Calculated properties

[r2SCAN meta-GGA] Ge dangling bond backed by Ge_2O, with added SH, in the interface region of HfO2 on a Ge(001) substrate, 0.3 Å deep in Ge, interface 2, bottom Ge(001)/HfO2 interface (remark: one site in one model; shallow levels aren't counted; a lower structure may be missing; a nearby site is lower; a lower state of another sort isn't counted): stable charge across the gap of Ge = 0.00 e
[r2SCAN meta-GGA] Ge dangling bond backed by Ge_2O, with added NH2, in the interface region of Al2O3 on a Ge(001) substrate, 0.8 Å into the germanium from its upper (001) interface with Al2O3 (interface 1) (remark: one site in one model; shallow levels aren't counted; a lower structure may be missing; the passivant also bonds to other atoms): stable charge across the gap of Ge = 0.00 e
[HISS] regular Ge-Ge bond with added NH near the interface of nitrided GeO2 on Ge(001), depth in Ge = 1.1 Å, relative to interface 2 (remark: one site in one model; shallow levels aren't counted; a lower structure may be missing; the defect moves or rebonds away from this site): stable charge across the gap of Ge = 0.00 e